Calculated properties

With SCAN, we obtain for an isolated sheet of InSe2 (C2/m) (2 layers) a calculated smallest direct gap of 1.056 eV.
With LDA, we obtain for Lu substituting for Pt in PtCoO2 (R-3m) (1 in 7) a D(E) averaged from about 0.4 eV below to about 0.4 eV above EF of 0.318 states/eV per atom.
With PET-OMat-S (machine-learned potential), we obtain for the (10-10) face of NbWMn4 (P-3m1) (4.1 Å film) a surface energy per unit area of 3.13 J/m².
With r2SCAN, we obtain for the (11-20) surface of YCr2O6 (P-31m) (9.8 Å film) a conduction band minimum below the vacuum level of 5.58 eV.
Calculations on Ge_Ag in Ag2O3 (silver(III) oxide) (Fdd2) (1 in 12) with r2SCAN yield a calculated widest gap in the density of states around EF of 0.596 eV and a calculated energy gap between occupied and unoccupied states of 0.000 eV.
With PBEsol+SOC, we obtain for InFeB2O6 (R-3) (remark: not the ground state) a maximum site-projected spin moment of 4.045 μ_B and a maximum magnitude of the site-projected orbital moment of 0.019 μ_B.
Calculations on Ti substituting for Zr in Sr2ZrAlO6 (Fm-3m) (1 in 4) with HSE06 (remark: doubtful: the cells may be in different spin or electronic states, so their differences needn't come from the stated change) yield a substitutional energy of -0.05 eV.
Calculations on W_Hf (18-fold site) in Hf2Ni12P7 (P-6) (1 in 4) with PBEsol yield a D(E) averaged from about 0.4 eV below to about 0.4 eV above EF of 0.456 states/eV per atom.